Computed values

At the HSE06 level, LiFe2F6 (P42nm) shows a calculated least direct gap of 1.58 eV.